A C atom (in C2H5; bonded to 2 H and C, and to 3 Cu of the surface) of the adsorbed product of the step ZnEt* → Zn* + Et* (earlier: ZnEt2 dissociates at its bond to Et) on clean Cu(111) (θ = 1.14 nm⁻²) was studied in PBEsol ΔSCF on r2SCAN+rVV10 geometries (remark: not checked against measurements; the product may have lower forms), where its C 1s CLS (reference: C bonded to 3 H and C in gas-phase Et2Zn, work function φ of the adsorbate-free surface added) equals -1.63 eV.